Computed values

r2SCAN gives layered hexagonal (held flat) AlN with Mg on 8.33% of the cation sites and Ti on 8.33% of the cation sites (clamped to the wurtzite phase's (0001) plane at -1% biaxial strain, one quasi-random Al40Mg4Ti4N48 cell) (remark: not checked against measurements) an a-axis lattice parameter of 3.119 Å and a cell length c of 4.474 Å.
r²SCAN + one-dimensional multiphonon theory with HSE06 coupling gives vanadium on the Si site adjacent to a C vacancy in 4H-SiC (on the C h site and the Si h site, net spin polarization 2 μB in the +1 charge state and 1 μB in the 0 charge state) (remark: the spin is unsure; such values missed their lab check badly, and real capture can be far faster) a hole capture cross-section σ_p at 300 K via direct multiphonon emission, defect charge q = 0 before capture of 3.5e-17 cm².
r²SCAN+rVV10 predicts that a substrate-free HfO₂ film with a thickness of 10 cation layers, cut parallel to the (111) plane of the polar Pca21 crystal (polar axis [001], no adsorbates) (remark: not checked against measurements) has a bond length averaged over cation layer 7 counting inward from the face toward which the polarization points of 2.123 Å, a bond length averaged over cation layer 8 counting inward from the face toward which the polarization points of 2.122 Å, a bond length averaged over cation layer 9 counting inward from the face toward which the polarization points of 2.124 Å and a bond length averaged over cation layer 10 counting inward from the face toward which the polarization points of 2.106 Å.
r²SCAN on HSE06 geometries predicts that the Be_C–N_C complex in diamond (C) (charge +1, spin 1, about C3v symmetry, nucleus: C with 3 C at 1.49 to 1.51 Å and 1 Be at 1.71 Å, with the most spin, mean of 3 alike) has a ∫(ρ↑ − ρ↓) dV over the atom's Voronoi cell of 0.226 electrons.
r²SCAN with HSE06 band edges predicts that interstitial Pd in α-Ga2O3 (R-3c) (remark: a further charge may be stable; a lower state may be missing) has a highest stable charge state of 4 e and a lowest stable charge state q of 0.00 e.
rev-vdW-DF2 gives the band of the N-H stretch of hydrogen-bonded NH bonded to two Si (one mode per cell) at the reacting site after the step O-H* + HfCl4 → O-HfCl3* + HCl on β-Si3N4(0001) with 6.0 OH and 6.0 NH per nm² (1.5 nm² cell) (remark: not checked against measurements; the product may have lower forms) an integrated IR absorption intensity per cell, polarised along the surface normal of 27 km/mol.
RPBE gives vacancy-mediated Ge diffusion on the Ni sublattice in Ni (path: the lowest for long-range travel) a barrier height for migration of 1.07 eV.
PBEsol on r²SCAN+rVV10 geometries predicts that a substrate-free ZrO₂ film with a thickness of 6 cation layers, cut parallel to the (111) plane of the polar Pca21 crystal (polar c axis, OH⁻ groups added to the positive face and H⁺ ions to the negative face, 1 of each per 46 Å² surface cell) (remark: not checked against measurements; sensitive to the arrangement of H) has a vacuum level (VL) offset of the +P face with respect to the −P face of 0.41 eV.
DD-PBE0 on HSE06 geometries gives the W_Al defect in AlN (aluminum nitride) (charge -1, spin 2, about Cs symmetry, nucleus: Al with 4 N at 1.85 to 1.91 Å, 3.07 Å from the atom with the most spin) (remark: sensitive to the k-mesh) a ∫(ρ↑ − ρ↓) dV over the atom's Voronoi cell of 0.013 electrons.
HSE06 gives V_Ga near the interface of pseudomorphic Al₀.₅Ga₀.₅N on GaN(0001) (d = 4.1 Å from interface 1 into Al₀.₅Ga₀.₅N, the Ga face (0001) of GaN against Al₀.₅Ga₀.₅N, 4-fold N coordination) (remark: one site in one model; this method missed its lab check) a 14N isotropic hyperfine interaction at the main spin-bearing atom, charge state -1 of 15.6 MHz.
HSE06+D3(BJ) gives the hydrogen interstitial (H_i) in the vicinity of the monolayer MoS₂/a-Al₂O₃ interface (host a-Al₂O₃, depth from interface 1: 2.4 Å, bonded neighbors: 1 O at q = +1, 1 H at q = -1) (remark: one site in one model; its depth differs with its charge) a total spin magnetic moment (q = +1) of 0.00 Bohr magnetons, a distance from the H atom to its nearest bonded neighbor, O, in the +1 charge state of 0.964 Å and an IAO partial charge on H (charge state +1) of 0.42 e.
HISS gives the Pd_Ga defect in CuAu-type In₀.₅Ga₀.₅As (spin magnetic moments of 1 and 0 μB in charge states 0 and -1, respectively) (remark: such values missed their lab check) a relaxation energy in charge state 0, from the equilibrium geometry of charge state -1 of 0.18 eV, an electron–phonon coupling strength (Huang–Rhys factor) in charge state 0, from the geometry of charge state -1 of 18, a ħω_eff, charge state q = 0, along the 0/-1 configuration coordinate of 10 meV, a relaxation energy in charge state -1, from the equilibrium geometry of charge state 0 of 0.14 eV, an electron–phonon coupling strength (Huang–Rhys factor) in charge state -1, from the geometry of charge state 0 of 15 and a ħω_eff, charge state q = -1, along the 0/-1 configuration coordinate of 8 meV.
r²SCAN on HSE06 geometries predicts that the Al_Hf–Ta_Hf complex in ordered Hf₀.₅Zr₀.₅O₂ (Pc) (polar orthorhombic phase, Hf and Zr in alternate (001) planes, charge +1, spin 1/2, about C1 symmetry, nucleus: O with 2 Hf at 2.02 to 2.22 Å and 1 Zr at 2.15 Å, 2.68 Å from the atom with the most spin) (remark: in a test radical the isotropic part was over 25% off the all-electron value) has a ¹⁷O A_iso of -14.5 MHz and a uniaxial hyperfine constant b of the oxygen-17 nucleus (A∥ = a + 2b) of -11.6 MHz.
r2SCAN gives Fe migration by the interstitial mechanism in BN (F-43m) (path: the lowest for long-range travel, charge 0) (remark: a rival form or path lies close; not checked against measurements) a diffusion barrier at -1.5% volume change under isotropic (hydrostatic) strain of 1.258 eV, a diffusion barrier at +1.5% volume change under isotropic (hydrostatic) strain of 1.180 eV, a lowest migration barrier over all orientations under -2% biaxial strain in the (001) plane of 1.139 eV, a lowest migration barrier over all orientations under +2% biaxial strain in the (001) plane of 1.013 eV, a lowest migration barrier over all orientations with uniaxial stress along [110] giving -1% strain of 1.165 eV and a lowest migration barrier over all orientations with uniaxial stress along [110] giving +1% strain of 1.072 eV.
r²SCAN+rVV10 + harmonic transition-state theory on rescaled rev-vdW-DF2 geometries and vibrations gives O out-diffusion at the Mo/Si-terminated tetragonal MoSi₂(110) surface (1.9 O atoms/nm², from the lowest-energy site at a depth of 2.15–4.3 Å to the lowest-energy site within 2.15 Å below the surface) (remark: not checked against measurements) a log10 k (k in s⁻¹) at 200 °C of 4.3, a log10 k (k in s⁻¹) at 300 °C of 5.8 and a log10 k (k in s⁻¹) at 400 °C of 6.9.
LAK on r²SCAN geometries gives a Ga atom (bonded to 4 O; 3.48 Å from the defect) at an O vacancy holding one H (charge -1; as H on metal; the missing O was bonded to 4 In; nearest metals In at 1.9 Å, In at 2.1 Å, In at 2.4 Å, In at 2.9 Å and Ga at 3.5 Å) in amorphous multicomponent oxide with In, Ga and Zn cations in a mole ratio of 3:2:1 (remark: such values missed their lab check; a learned potential made the glass; it may ionize in a larger cell; metals trap two of the electrons, and in HSE06 such forms are almost never as stable as charge +1) a ⁷¹Ga quadrupolar coupling constant C_Q of 22.1 MHz.
r²SCAN+rVV10 gives a loss peak (mostly the Si-H stretch of SiH bonded to three Si) in the infrared difference spectrum (after less before, reacting groups only, field normal to the surface, 20 cm-1 line width) of the step O-H* + O-HfCl3* → (O)2HfCl2* + HCl (earlier: HfCl4 binds at O-H and loses Cl as HCl) on silicon (100)-(2×1) surface with one OH group and one hydrogen atom per dimer and the groups lined up on one side of the row (lateral cell size 1.2 nm²) (remark: the product may have lower forms) a vibrational frequency in the harmonic approximation of 2186 1/cm.
r2SCAN gives interstitial W in amorphous Zr₂Al₂O₇ (charge q = +3, E_F − E_VBM = E_g/2, mean of the per-cell minimum-energy sites) (remark: not checked against measurements; a learned potential made the glass) a solution energy referenced to bulk W of 2.10 eV and a solution energy relative to a free W atom of -5.83 eV.
r²SCAN+rVV10//rev-vdW-DF2 gives the reaction Ru(Me-amd)2(CO)2* → Ru(Me-amd)2(CO)* + CO* on Ru(10-15) precovered with 5.9 O per nm² (1.69 nm² cell, Me-amd: N,N'-dimethylacetamidinate) (remark: the same calculation in rev-vdW-DF2 missed its lab check on clean surfaces' barriers; the layer rearranges into a higher form than its reference, and a lower one may exist; the search may have missed a lower arrangement of the layer; only an estimate, as no saddle converged; it binds differently on the clean surface) a TS energy shift, covered minus clean surface, gas-referenced of 2.08 eV.
LAK on r²SCAN geometries gives Si3Ge (P-4m2) with Al on 0.521% of the Si sites (1.9×10²⁰ cm⁻³) (ordered alloy, periodic array of neutral dopants, site beside 2 Si and 2 Ge, at the undoped r2SCAN lattice, site symmetry mm2, no spin-orbit coupling) (remark: not checked against measurements; another form is close in energy, and other methods may prefer it) an energy of the conduction valley at 0.33 along Γ→Z above the CBM, undoped host of 0.156 eV and a doping-induced change in the energy of the electron valley at 0.33 along the Γ→Z line above the conduction band edge of 0.002 eV.
r2SCAN predicts that an In atom (bonded to 6 O at 2.10 to 2.32 Å) in amorphous In-Ga-Zn oxide (In:Ga:Zn = 1:2:1) (defect-free, quenched sample 5) (remark: such values missed their lab check, which had only other elements; a learned potential made the glass) has a ¹¹⁵In C_Q of 229 MHz and an asymmetry parameter η of the electric field gradient tensor of 0.29.
PW6B95-D3(BJ)//ωB97X-D3(BJ) predicts that the gas-phase ligand exchange Co(EtCp)2 + AlH3 → CoH(EtCp) + AlH2(EtCp) (remark: not checked against measurements) has a transition-state enthalpy at 298 K relative to the separated reactants, doublet path, step 1 of 2 of 15.8 kJ mol⁻¹.
r²SCAN+rVV10 predicts that the band of the C-H stretch of CH3 bonded to three Mo (the lower in wavenumber of 2 such; one mode per cell) at the reacting site after the step Pt(MeCp)Me3 → Pt(MeCp)Me2* + Me* on bare Mo(110) (1.1 nm² cell) (remark: such values missed their lab check in r2SCAN+rVV10; other bonds also changed, which the equation doesn't show; the product may have lower forms) has a vibrational frequency in the harmonic approximation of 2665 1/cm, an anharmonic wavenumber estimated from a Morse potential of 2516 1/cm and a harmonic wavenumber after deuteration (H → D) of 1925 1/cm.
ωB97M-V/SMD//B3LYP-D4 predicts that the fifth transition state in the aqueous cleavage of the Si-O bond of SiF3-OAl(OH)2(H2O) (a cluster model of a silicate of Al) by H3PO4 (3 further explicit waters, etchant at 1 mol/L, associative path; at this point: Si-O breaks and H transfer) has a WBI of the Si–O bond to the leaving group of 0.06, an IAO-derived charge of the silicon center of 1.99 e and an IAO charge q(O) of the leaving atom of -0.80 e.